1. AgCNS in R3m, +1% uniaxial strain along [1-100]: r2SCAN meta-GGA lowest optical phonon frequency at Γ (imaginary shown as negative) 50.85 cm^-1, ⟨ε∞⟩ 3.355, long-wavelength index of refraction (isotropic average) 1.832
2. beta-NiMn, +1.5% uniaxial strain along [001]: MEAM (force field) lowest optical phonon frequency at Γ (imaginary shown as negative) 309.1 cm^-1
3. ilmenite-type ZnGeO3 in R-3, +1.2% biaxial strain in the (0001) plane: DFT (PBEsol) lowest optical phonon frequency at Γ (imaginary shown as negative) 122.3 cm^-1, ⟨ε∞⟩ 4.553, long-wavelength index of refraction (isotropic average) 2.134, optical birefringence (extraordinary minus ordinary) -0.063
4. Zr3B4 in #71, on the lattice of Nb3B4: PET-OMAD-S (machine-learned potential) lowest optical phonon frequency at Γ (imaginary shown as negative) 201.2 cm^-1
5. ordered In0.4Al0.6P in #119: DFT-LDA lowest optical phonon frequency at Γ (imaginary shown as negative) 58.99 cm^-1
6. Cs2SeCl4Br2 in #139: HISS lowest optical phonon frequency at Γ (imaginary shown as negative) 34.94 cm^-1
7. Zn2Si2P3Sb in #5, on the lattice of Cd2Si2P3Sb: r2SCAN meta-GGA lowest optical phonon frequency at Γ (imaginary shown as negative) 83.70 cm^-1
8. ScTi2N2 in Immm: DFT (PBEsol) lowest optical phonon frequency at Γ (imaginary shown as negative) 239.2 cm^-1, dimensionless electron–phonon coupling λel-ph 0.354, average distance an electron travels between collisions at 300 K 6.460 nm
9. Fe7Ni in #229: DFT (PBEsol) lowest optical phonon frequency at Γ (imaginary shown as negative) 151.7 cm^-1
10. LiAgF2 in #166: DFT (PBEsol) lowest optical phonon frequency at Γ (imaginary shown as negative) 89.52 cm^-1
11. MgMoN2 in P63/mmc, +1% uniaxial strain along [0001]: r2SCAN meta-GGA lowest optical phonon frequency at Γ (imaginary shown as negative) 120.5 cm^-1, average lattice thermal conductivity at 300 K 51.74 W/m·K, basal-plane (⊥ c) lattice thermal conductivity at T = 300 K 63.55 W/m·K, κL,c(300 K) 28.12 W/m·K, directionally averaged lattice thermal conductivity at 300 K without isotope scattering 62.60 W/m·K
12. Ba2CaZnC4O12 in #6: SevenNet-l3i5+D3(BJ) (machine-learned potential) lowest optical phonon frequency at Γ (imaginary shown as negative) -62.46 cm^-1
13. Y2Sc2AlN5 in #160: DFT (PBEsol) lowest optical phonon frequency at Γ (imaginary shown as negative) 103.5 cm^-1
14. MgNbVO2F8 in #8, +1.2% uniaxial strain along [100]: HSE06+D3(BJ) lowest optical phonon frequency at Γ (imaginary shown as negative) 51.20 cm^-1
15. magnesium boron nitride (Mg3BN3) in #194, +1.5% biaxial strain in the (0001) plane: PET-MAD-S 1.6 (machine-learned potential) lowest optical phonon frequency at Γ (imaginary shown as negative) 56.23 cm^-1
16. Mg3Te2Se in #71: HSE06 hybrid DFT lowest optical phonon frequency at Γ (imaginary shown as negative) 52.54 cm^-1